DFT results

We ran transition-state theory on optB88-vdW//r²SCAN+rVV10 on HfCl4 adsorbed on a full inhibitor layer of benzotriazole (bound by benzotriazole → C6H5N3*; 1.9 per nm²), less one molecule per cell, on bare Ru(0001) surface (1.57 nm² cell) (remark: not checked against measurements; with estimated vibrations) and found that its Arrhenius E_a for molecular desorption at 250 °C is 2.61 eV, its base-10 logarithm of the rate constant for desorption of the intact molecule in s⁻¹ at 150 °C is -13.5, its base-10 logarithm of the rate constant for desorption of the intact molecule in s⁻¹ at 250 °C is -7.5 and its base-10 logarithm of the rate constant for desorption of the intact molecule in s⁻¹ at 350 °C is -3.5. When the vacancy-hydrogen pair (V_Hf–H_i) in tetragonal HfSiO4 (I41/amd, tetragonal) (charge -1, C1 symmetry, atom: the defect's H, with 1 O as neighbours) is calculated with r²SCAN (remark: further local modes may be missing), the highest single-atom vibrational wavenumber with all other atoms frozen is 3416 1/cm, the Einstein-oscillator wavenumber ν̃_E for one atom vibrating along its second-stiffest axis in an otherwise rigid lattice is 873 1/cm and the Einstein-oscillator wavenumber ν̃_E for one atom vibrating along its axis of smallest force constant in an otherwise rigid lattice is 575 1/cm. We ran r²SCAN with HSE06 band edges on interstitial cobalt (Co_i) in 3C-SiC (F-43m, cubic) (remark: a lower state may be missing; less sure for a partly filled d or f shell) and found that its (0/+) charge transition level above the VBM is 1.41 eV, its (0/+) charge transition level below the CBM is 0.82 eV, its (−/0) charge transition level above the VBM is 1.80 eV and its (−/0) charge transition level below the CBM is 0.43 eV. When isolated Ru atom on defective free-standing ML 1H-WSe2 (one V_Se, upper Se sublayer) is calculated with r²SCAN+rVV10 (remark: not checked against measurements; from below, a trap on the path costs more to leave; assumes that the spin changes freely), the ΔE‡ for downward passage through the sheet, relative to the landing site on the upper face is 3.71 eV and the penetration barrier from below, relative to the landing site is 0.95 eV. We ran PBEsol on r²SCAN+rVV10 geometries on a wurtzite AlN(0001) capacitor with shorted RhAl(110) electrodes (8 cation planes thick, CsCl-type RhAl strained to fit the film, abrupt single-domain model) (remark: not checked against measurements; the electrode is strained by up to 6.4%; sensitive to the k-mesh) and found that its electric field in the film perpendicular to the interfaces (positive in the polarisation direction) is -0.9 MV/cm. When an O atom (bonded to 3 In; 3.06 Å from the defect) at an O vacancy (charge 0; the missing O was bonded to 3 In; nearest metals In at 1.5 Å, In at 2.0 Å, In at 2.3 Å, In at 3.4 Å and In at 3.6 Å) in In2O3 (amorphous) is calculated with HSE06 on r²SCAN geometries (remark: such values missed their lab check; a learned potential made the glass; it may ionize in a larger cell), the ¹⁷O quadrupolar coupling constant C_Q is 6.22 MHz. When a C atom (in CH3; bonded to 3 H, and to 3 Mo of the surface; one of 3 alike) of the adsorbed product of the step AlMe* → Al* + Me* (earlier: AlMe3 monomer dissociates at its bond to Me, then the fragment gives Me to the face) on pristine Mo(110) (coverage 0.89 per nm²) is calculated with r²SCAN ΔSCF on r²SCAN+rVV10 geometries (remark: its lab check passed, but had no case like this; the product may have lower forms), the C 1s core-level binding energy relative to E_F (calibrated against one experimental peak) is 284.25 eV. We ran r²SCAN+rVV10 on a polar o-phase (Pca21) ZrO2 (011) film with 8 layers of metal ions and vacuum on both sides (polar axis c, 1×2 cell, with 1 × (F⁻ added on the positive face and O replaced by F on the negative face) per 76 Å² cell) (remark: not checked against measurements; it may have no barrier to the lower form; only metastable; the k-mesh can miss a band edge) and found that its E_vac − E_CBM(bulk) at the positive polar face is 3.22 eV and its depth of the bulk conduction band minimum below the vacuum level of the negative polar face is 3.03 eV.